Calculated properties

1. gaseous SnOF, name: fluorooxotin: binary-encounter-Bethe (BEB) theory on G0W0 levels//ωB97X-D3(BJ) (remark: not checked against measurements) electron energy E$_{max}$ at peak ionization cross section 85 eV
2. gaseous BHEt2, name: diethylborane: binary-encounter-Bethe (BEB) theory on G0W0 levels//ωB97X-D3(BJ) (remark: not checked against measurements) electron energy E$_{max}$ at peak ionization cross section 71 eV
3. gaseous SnH2(SiH3), name: dihydrido(silyl)tin: binary-encounter-Bethe (BEB) theory on G0W0 levels//ωB97X-D3(BJ) (remark: not checked against measurements) electron energy E$_{max}$ at peak ionization cross section 52 eV
4. gaseous AlCl(OiPr), name: chloro(isopropoxo)aluminium: binary-encounter-Bethe (BEB) theory on G0W0 levels//ωB97X-D3(BJ) (remark: not checked against measurements) electron energy E$_{max}$ at peak ionization cross section 71 eV
5. gaseous BBr3(NCMe), name: (acetonitrile)tribromoboron: binary-encounter-Bethe (BEB) theory on G0W0 levels//ωB97X-D3(BJ) (remark: not checked against measurements) electron energy E$_{max}$ at peak ionization cross section 63 eV
6. gaseous AlBr2, name: aluminium dibromide: binary-encounter-Bethe (BEB) theory on G0W0 levels//ωB97X-D3(BJ) (remark: not checked against measurements) electron energy E$_{max}$ at peak ionization cross section 56 eV
7. gaseous InCl(NH3), name: amminechloroindium: binary-encounter-Bethe (BEB) theory on G0W0 levels//ωB97X-D3(BJ) (remark: not checked against measurements) electron energy E$_{max}$ at peak ionization cross section 68 eV
8. gaseous TeCl(NEt2), name: chloro(diethylamido)tellurium: binary-encounter-Bethe (BEB) theory on Hartree-Fock orbitals with an ωB97M-V threshold (remark: not checked against measurements) electron energy E$_{max}$ at peak ionization cross section 70 eV